DFT results

PBE0-D3(BJ)//ωB97X-D3(BJ) gives the gas-phase reaction e + SnCl3I → SnCl2I + Cl⁺ + 2e (remark: not checked against measurements) a thermochemical reaction threshold ΔE(0 K) of 16.39 eV.
r2SCAN-D4//ωB97X-D3(BJ) predicts that the gas-phase dissociative ionization e⁻ + TiF4(thf) → TiF3(thf)⁺ + F + 2 e⁻ (thf: tetrahydrofuran) (remark: not checked against measurements) has a thermochemical reaction threshold ΔE(0 K) of 12.07 eV.
ωB97M-V//ωB97X-D3(BJ) predicts that ion-pair production in the gas phase (e + CrOCl4 → CrCl4⁺ + O⁻ + e) (remark: not checked against measurements; spin-contaminated) has a thermochemical reaction threshold ΔE(0 K) of 10.96 eV.
ωB97M-V//ωB97X-D3(BJ) gives the gas-phase reaction e + TaCl2Br3 → TaClBr3 + Cl⁺ + 2e (remark: not checked against measurements) a thermochemical reaction threshold ΔE(0 K) of 16.41 eV.
CCSD(T)//ωB97X-D3(BJ) predicts that dissociative ionization of gaseous VO(OH) to VO⁺ + OH + 2e⁻ by electron impact (remark: not checked against measurements; some of this molecule's thresholds have a large triples correction) has a thermochemical reaction threshold ΔE(0 K) of 11.83 eV.
r2SCAN-D4//ωB97X-D3(BJ) predicts that the gas-phase dissociative ionization e⁻ + SnMe(SiH3) → Sn(SiH3)⁺ + CH3 + 2 e⁻ (remark: not checked against measurements) has a thermochemical reaction threshold ΔE(0 K) of 9.35 eV.
PBE0-D3(BJ)//ωB97X-D3(BJ) gives electron-attachment-induced NH2 loss from gas-phase SiF(NH2)2 giving SiF(NH2)⁻ (remark: not checked against measurements) a thermochemical reaction threshold ΔE(0 K) of 2.75 eV.
PBE0-D3(BJ)//ωB97X-D3(BJ) gives the gas-phase dissociative ionization e⁻ + CHF=CH → C2H2 + F⁺ + 2 e⁻ (parent molecule: 2-fluorovinyl radical) (remark: not checked against measurements) a thermochemical reaction threshold ΔE(0 K) of 19.62 eV.
PBE0-D3(BJ)//ωB97X-D3(BJ) gives the gas-phase dissociative electron attachment e⁻ + POBr2 → POBr⁻ + Br (remark: not checked against measurements) a thermochemical reaction threshold ΔE(0 K) of -0.29 eV.
B2GP-PLYP-D3(BJ)//ωB97X-D3(BJ) gives the gas-phase dissociative electron attachment e⁻ + WO(OMe)2 → W(OMe)2 + O⁻ (remark: not checked against measurements; a ground state's spin is unsure) a thermochemical reaction threshold ΔE(0 K) of 6.19 eV.
B2GP-PLYP-D3(BJ)//ωB97X-D3(BJ) predicts that the gas-phase dissociative electron attachment e⁻ + Zn(allyl)Cl → ZnCl + allyl⁻ (remark: not checked against measurements) has a thermochemical reaction threshold ΔE(0 K) of 2.01 eV.
PBE0-D3(BJ)//ωB97X-D3(BJ) predicts that the gas-phase reaction e + GaCl3(NH3) → GaCl2(NH3) + Cl⁺ + 2e (remark: not checked against measurements) has a thermochemical reaction threshold ΔE(0 K) of 17.39 eV.
ωB97M-V//ωB97X-D3(BJ) gives the gas-phase ion-pair formation e⁻ + ZnEt(NEtMe) → ZnEt⁻ + NEtMe⁺ (rearranged) + e⁻ (remark: not checked against measurements) a thermochemical reaction threshold ΔE(0 K) of 7.36 eV.
r2SCAN-D4//ωB97X-D3(BJ) gives electron-attachment-induced CO loss from gas-phase MoH(CO)4 giving MoH(CO)3⁻ (remark: not checked against measurements) a thermochemical reaction threshold ΔE(0 K) of -1.33 eV.
PBE0-D3(BJ)//ωB97X-D3(BJ) gives the gas-phase dissociative ionization e⁻ + [ZnCl2]2 → ZnCl2⁺ + ZnCl2 + 2 e⁻ (remark: not checked against measurements) a thermochemical reaction threshold ΔE(0 K) of 12.36 eV.
r2SCAN-D4//ωB97X-D3(BJ) gives the gas-phase dissociative electron attachment e⁻ + SiF2BrI → SiFBrI⁻ + F (remark: not checked against measurements) a thermochemical reaction threshold ΔE(0 K) of 3.52 eV.
CCSD(T)//ωB97X-D3(BJ) predicts that electron attachment to an isolated MoF2(OH) molecule with dissociation into neutral MoF2 and the OH⁻ anion (remark: not checked against measurements) has a thermochemical reaction threshold ΔE(0 K) of 2.67 eV.
ωB97M-V//ωB97X-D3(BJ) gives the gas-phase dissociative electron attachment e⁻ + BCl(OiPr) → BCl⁻ + OiPr (remark: not checked against measurements) a thermochemical reaction threshold ΔE(0 K) of 4.23 eV.
B2GP-PLYP-D3(BJ)//ωB97X-D3(BJ) gives the gas-phase ion-pair formation e⁻ + MoCl5(AsH3) → MoCl4(AsH3)⁺ + Cl⁻ + e⁻ (remark: not checked against measurements) a thermochemical reaction threshold ΔE(0 K) of 6.69 eV.
PBE0-D3(BJ)//ωB97X-D3(BJ) predicts that electron-attachment-induced N2 loss from gas-phase Ru(CO)2(N2) giving Ru(CO)2⁻ (remark: not checked against measurements) has a thermochemical reaction threshold ΔE(0 K) of -0.46 eV.
B2GP-PLYP-D3(BJ)//ωB97X-D3(BJ) predicts that the gas-phase dissociative electron attachment e⁻ + AlMe(OH) → AlMe + OH⁻ (remark: not checked against measurements) has a thermochemical reaction threshold ΔE(0 K) of 2.26 eV.
ωB97M-V//ωB97X-D3(BJ) predicts that the gas-phase ion-pair formation e⁻ + c-C5HF7 → C5HF6⁺ (SMILES F[C]1C(F)=CC(F)(F)C1(F)F) + F⁻ + e⁻ (parent molecule: 1,3,3,4,4,5,5-heptafluorocyclopentene) (remark: not checked against measurements) has a thermochemical reaction threshold ΔE(0 K) of 10.00 eV.
B2GP-PLYP-D3(BJ)//ωB97X-D3(BJ) gives ion-pair production in the gas phase (e + H2CS → HCS⁺ + H⁻ + e) (remark: not checked against measurements) a thermochemical reaction threshold ΔE(0 K) of 10.87 eV.
ωB97M-V//ωB97X-D3(BJ) gives ion-pair production in the gas phase (e + BCl3(NH3) → NH3⁺ + BCl3⁻ + e) (remark: not checked against measurements) a thermochemical reaction threshold ΔE(0 K) of 10.70 eV.
ωB97M-V//ωB97X-D3(BJ) gives the gas-phase dissociative electron attachment e⁻ + NEt3 → CH3CHN(CH2CH3)2⁻ + H (parent molecule: triethylamine) (remark: not checked against measurements) a thermochemical reaction threshold ΔE(0 K) of 4.05 eV.
r2SCAN-D4//ωB97X-D3(BJ) gives electron attachment to an isolated (CF3)2CHOH molecule with dissociation into neutral CF3CHCF3 and the OH⁻ anion (parent molecule: hexafluoroisopropanol) (remark: not checked against measurements) a thermochemical reaction threshold ΔE(0 K) of 2.17 eV.
r2SCAN-D4//ωB97X-D3(BJ) predicts that the gas-phase dissociative electron attachment e⁻ + NHSiMe3 → SiMe3 + NH⁻ (parent molecule: trimethylsilylaminyl radical) (remark: not checked against measurements) has a thermochemical reaction threshold ΔE(0 K) of 3.54 eV.
r2SCAN-D4//ωB97X-D3(BJ) predicts that electron attachment to an isolated TaF2(NH2) molecule with dissociation into neutral TaF2 and the NH2⁻ anion (remark: not checked against measurements; a ground state's spin is unsure) has a thermochemical reaction threshold ΔE(0 K) of 3.75 eV.
r2SCAN-D4//ωB97X-D3(BJ) gives the gas-phase dissociative electron attachment e⁻ + dmap → (CH3)2NCH2CHO + CH3⁻ (parent molecule: 1-dimethylamino-2-propoxyl radical) (remark: not checked against measurements) a thermochemical reaction threshold ΔE(0 K) of 0.76 eV.
ωB97M-V//ωB97X-D3(BJ) predicts that the dissociative attachment process e + ZrOBr → O + ZrBr⁻ in the gas phase (remark: not checked against measurements) has a thermochemical reaction threshold ΔE(0 K) of 6.60 eV.
PBE0-D3(BJ)//ωB97X-D3(BJ) gives the gas-phase dissociative ionization e⁻ + dmbd → CH3C(CH2)C(CH2)2 + H⁺ + 2 e⁻ (parent molecule: 2,3-dimethyl-1,3-butadiene) a thermochemical reaction threshold ΔE(0 K) of 17.32 eV.
r2SCAN-D4//ωB97X-D3(BJ) predicts that the gas-phase dissociative ionization e⁻ + GaH2 → GaH⁺ + H + 2 e⁻ (remark: not checked against measurements) has a thermochemical reaction threshold ΔE(0 K) of 10.19 eV.